Simulation summary

Compound, Space group, Case, measured, Functional, Remark, Result
orthorhombic Ni3Si5Y2, Ibam, "neutral Ni vacancy (VNi), Wyckoff position 4a at (0, 0, 0.25), Ni-rich limit", -, r2SCAN, -, E_f (unrelaxed) 2.16 eV; net magnetic moment change Δμ 0.0 Bohr magnetons
ScAlN2, Pmc21, interstitial Al, -, r2SCAN with HSE06 band edges, further charges may be stable, E(+2/+3) - E_VBM 3.00 eV; E_CBM - E(+2/+3) 1.23 eV; E(+1/+2) - E_VBM 3.40 eV; E_CBM - E(+1/+2) 0.83 eV; E(0/+1) - E_VBM 4.18 eV; donor ionization energy (0/+1) 0.04 eV
tetragonal AgLa3Zn2 (001) surface, P4/mmm, "terminated by half a plane of Ag, with La beneath", -, r2SCAN, -, work function Φ 3.7 eV
Sr2V0.75Ti0.25O4, I4/mmm, random alloy, -, r2SCAN+U, -, average magnitude of the local V spin moment (atomic spheres) 0.77 Bohr magnetons
monoclinic ClErH2O2 (100) surface, P21/m, "O-terminated, with H beneath", -, r2SCAN+rVV10, 4f levels left out, calculated band gap at the surface 5.25 eV
SrCu4Sn2, I4/mcm, dilute Al solute, -, r2SCAN, it replaces Sn, enthalpy of solution at saturation 0.45 eV; volume change of the host lattice -6.8 Å³ per solute atom
anti-CdCl2-type Cs2O, R-3m, "Cs-site K (KCs), at the chemical potential limit most favorable to the defect", -, r2SCAN+rVV10 with HSE06 band edges, -, midgap formation energy 0.23 eV
trigonal F6MgNiSr, P-31c, "neutral Sr vacancy (VSr), Sr-rich limit", -, r2SCAN+U, -, formation energy 13.4 eV
chalcopyrite BeSnAs2, I-42d, As vacancy, -, r2SCAN with HSE06 band edges, -, E(0/+1) - E_VBM 0.29 eV; donor ionization energy (0/+1) 1.04 eV; acceptor ionization energy (−1/0) 0.72 eV; E_CBM - E(−1/0) 0.62 eV
tetragonal NbO3Rb, P4mm, Nb vacancy (VNb), -, r2SCAN with HSE06 band edges, -, unpaired electron count at charge +1 0.00; unpaired electron count at charge 0 1; unpaired electron count at charge -1 0.00; unpaired electron count at charge -2 1; unpaired electron count at charge -3 0.00; unpaired electron count at charge -4 1
β-quartz O2Si, -, -, "cohesive energy 1859 kJ/mol (β-quartz, 873 K, enthalpy of atomisation from thermochemical data), density 2.53 g/cm³ (β-quartz)", r2SCAN, -, convex hull distance ΔE_hull 10 meV/atom; cohesive energy per atom 6.46 eV atom⁻¹; ρ_calc 2.44 g/cc
scheelite-type SrMoO4, I41/a, "Mo vacancy, in the growth that favours it most", -, r2SCAN with HSE06 band edges, -, formation energy E_f of the defect with charge -6 for a Fermi level at the top of the valence band 28.98 eV